First-principles data

We ran PET-MAD-S 1.6+D3(BJ) (machine-learned potential) on the neutral cadmium vacancy (V_Cd) in Ba2CdBi2 [Cmc21] (30-atom cell, μi = μi(pure element)) and found that its formation energy E_f is 1.48 eV.